First-principles data

Calculations on the Ga-N pair (Ga<sub>Al</sub>–N<sub>i</sub>) in wurtzite aluminum nitride (P6<sub>3</sub>mc, No. 186) (charge +1, spin 1, about Cs symmetry) with PBEsol on HSE06 geometries yield a net spin magnetization summed over all Al sites of 0.15 electrons, a net spin magnetization summed over all Ga sites of 0.04 electrons and a net spin magnetization summed over all N sites of 1.81 electrons.